Simulation summary

A surface Ta atom (bonded to 5 N, and to N of the adsorbate; 0.5 Å below the adsorbate-free surface's top heavy atom; one of 2 alike) beside intact adsorbed Ta(NMe2)5 on distorted cubic TaN(100) without adsorbates (surface concentration Γ = 0.65 nm⁻²) was studied in r²SCAN+rVV10 (remark: the thin slab distorts; the surface is metastable, as it has a lower form; partly dissociated, with a bond stretched by over 18%), where its smallest bonded Ta–N distance equals 2.22 Å, its maximum Ta–N bond length equals 2.36 Å and its Ta(surface)-N(adsorbate) bond distance equals 2.33 Å.